We ran rigid-ion Morse (force field) on rhombohedral barium titanium oxide (uniaxial strain ε = -1.2% along [11̄00]) (remark: doubtful) and found that its elastic strain energy is 1.419 meV per atom and its uniaxial stress (tension positive) is -2.899 GPa.